Computed values

diamond cubic Si [Fd-3m], Sb on Si's site next to interstitial Si, charge 0, spin 1/2, about Cs symmetry, nucleus: Si with 3 Si at 2.30 to 2.34 Å and 1 Sb at 2.45 Å, part of the defect, 2.45 Å from the atom with the most spin
functional: PBEsol on HSE06 geometries
remark: the isotropic part lacks core polarization
isotropic ²⁹Si hyperfine coupling a: 4.23 MHz
axial ²⁹Si hyperfine coupling b (A∥ = a + 2b): -0.95 MHz